Within DFT-HSE06, the (100) surface of PtNi8 (space group I4/mmm) (11.2 Å film) (remark: doubtful: the cells may be in different spin or electronic states, so their differences needn't come from the stated change) is found to have a work function of 4.25 eV.

Within DFT (LDA), a (100)-oriented surface of Mg2InBi (space group Pmmn) (8.0 Å thick film) (remark: doubtful: the k-mesh, or the interpolation on it, may be too coarse) is found to have a work function of 3.99 eV.

Within rev-vdW-DF2, the (100) surface of SrRuPF (space group P4/nmm) (10.0 Å film) is found to have a work function of 3.77 eV.

The (11-20) surface of CaNiSi2 (space group P63/mmc) (7.7 Å film) was studied in r2SCAN+rVV10, where its work function equals 4.01 eV.

Within DFT-PBEsol, a (100)-oriented surface of Sc3NiC4 (space group Immm) (8.5 Å thick film) is found to have a work function of 3.88 eV.

Within DFT-HSE06, a (11-20)-oriented surface of TiVC2 (space group P63/mmc) (6.0 Å thick film) (remark: doubtful: the cells may be in different spin or electronic states, so their differences needn't come from the stated change) is found to have a work function of 3.74 eV.

A (010)-oriented surface of IrPtGe2 (space group P21/m) (3.7 Å thick film) was studied in r2SCAN+SOC, where its work function equals 4.90 eV.

A (11-20)-oriented surface of TiTa2Ru4Al (space group R-3m) (4.3 Å thick film) was studied in DFT-HSE06, where its work function equals 4.51 eV.

Within vdW-DF3-opt1, a (100)-oriented surface of MgPt5Ag2 (space group I4/mmm) (9.8 Å thick film) is found to have a work function of 5.19 eV.

Within DFT-PBEsol, the (001) surface of La2GaTe (space group Cmcm) (4.4 Å film) is found to have a work function of 2.67 eV.

The (001) surface of Ti2Al (space group Pnma) (12.6 Å film) was studied in DFT-r2SCAN, where its work function equals 3.70 eV.

Within TM, a slab model of the (010) surface of LaCo2Zn5 (thickness ≈ 7 Å, indices referred to the ordered cell, Ag substituted for the outermost Zn) is found to have a work function of 4.10 eV.

A (0001)-oriented surface of Ni2InGa2 (space group P-3m1) (9.7 Å thick film) was studied in DFT-HSE06, where its work function equals 4.55 eV.

Within DFT (LDA), a (110)-oriented surface of Sc8FeCu2 (space group C2/m) (8.9 Å thick film) is found to have a work function of 3.32 eV.

A (001) film of AlSn4 (about 13 Å thick) was studied in DFT-r2SCAN, where its work function equals 4.34 eV.

A (10-10)-oriented surface of SnAs (space group P63/mmc) (10.3 Å thick film) was studied in r2SCAN+D3(BJ), where its work function equals 4.86 eV.

Within DFT-PBEsol, a slab model of the (11-20) surface of PdSe2 (t ≈ 8 Å, outermost Pd atoms replaced with Mo) is found to have a work function of 5.20 eV.

Within DFT-HSE06, the (100) surface of VW8 (space group I4/mmm) (14.1 Å film) is found to have a work function of 4.14 eV.

Within DFT (LDA), a slab model of the (10-10) surface of Ta2Co3Sn (thickness ≈ 13 Å, indices referred to the ordered cell, Ni substituted for the outermost Co) is found to have a work function of 4.25 eV.

Within r2SCAN+SOC, a (001)-oriented surface of ScNbGe (space group I4/mmm) (14.8 Å thick film) is found to have a work function of 2.88 eV.

Within WC, a (100)-oriented surface of Pd2In (space group Pnma) (8.4 Å thick film) is found to have a work function of 4.25 eV.

A (100)-oriented surface of MgTi2Ga2 (space group P4/mbm) (6.9 Å thick film) was studied in DFT-PBEsol, where its work function equals 3.81 eV.

Within r2SCAN+rVV10, a (100)-oriented surface of TiNb4 (space group C2/m) (13.4 Å thick film) is found to have a work function of 3.72 eV.

Within DFT-r2SCAN, a (010)-oriented surface of La2FeCoCGe2 (space group Cm) (8.0 Å thick film) is found to have a work function of 3.79 eV.